First-principles data

## Al$_{2}$Ga$_{4}$Se$_{3}$S$_{3}$ in Cm
PBEsol+D3(BJ) results
remark: doubtful: it includes the strain energy of another functional's geometry
formation enthalpy: -0.67 eV/atom

## ordered GeS$_{0.5}$Se$_{0.5}$ in Pmn2$_{1}$
rev-vdW-DF2 results
formation enthalpy: -0.32 eV/atom

## SbGaSe$_{2}$S in Pm
MACE-MPA-0 (machine-learned potential) results
remark: doubtful: it includes the strain energy of another functional's geometry
formation enthalpy: -0.35 eV/atom

## TiAlO₃ in R3c, No. 161
GGA-PBEsol results
formation enthalpy: -2.93 eV/atom

## GaAl4P3As2 in Imm2
GGA-PBEsol results
remark: doubtful: it includes the strain energy of another functional's geometry
formation enthalpy: -0.48 eV/atom

## Ta2Nb4N3 in C2/m
PET-MAD-S 1.6 (machine-learned potential) results
formation enthalpy: -1.06 eV/atom

## BiSbSeTe$_{2}$ in R3m
PET-OMat-S+D3(BJ) (machine-learned potential) results
formation enthalpy: -0.22 eV/atom

## 3R-MoSSe
MACE-MPA-0 (machine-learned potential) results
remark: doubtful: it includes the strain energy of another functional's geometry
formation enthalpy: -0.74 eV/atom

## Ga4P2AsSb in R3m
GGA-PBEsol results
formation enthalpy: -0.26 eV/atom

## AlInO$_{3}$ in R3c
GGA-PBE results
formation enthalpy: -2.23 eV/atom

## cubic GeTe in Fm-3m
MACE-MPA-0 (machine-learned potential) results
formation enthalpy: -0.10 eV/atom
expt.: GeTe (R3m): formation enthalpy -32.64 kJ/mol (298 K)

## HgZnSeTe in R3m
PBE+D4 results
remark: doubtful: it includes the strain energy of another functional's geometry
formation enthalpy: -0.32 eV/atom